DFT results

| formula | space group | case | method | remark | result |
|---|---|---|---|---|---|
| BeAsP | Pna2_1 | - | HSE06 | - | V/N 17.8 Å³/atom |
| TlInTe | C2/m | keeping the TlInSe lattice | r2SCAN | - | ⟨dNN⟩ 3.028 Å; ⟨d⟩ from the Te site to its 6 NNs 3.125 Å |
| Cd5SnS5Te | P3m1 | - | LDA (VWN) | - | computed electronic band gap 0.00 eV |
| Pb2Mg2SSe3 | P3m1 | - | GLLB-SC | doubtful | mh* (harmonic average over directions) 0.670 m_e |